Calculated properties

Si, Ni interstitial complexed with an Al substitutional, charge 0, spin 1/2, about Cs symmetry, nucleus: Ni with 5 Si at 2.31 to 2.38 Å and 1 Al at 2.36 Å, part of the defect and with the most spin by HSE → net spin on the atom (in its Voronoi cell) 0.466 electrons, net p spin on the atom (in its PAW sphere) -0.002 electrons, net d spin on the atom (in its PAW sphere) 0.497 electrons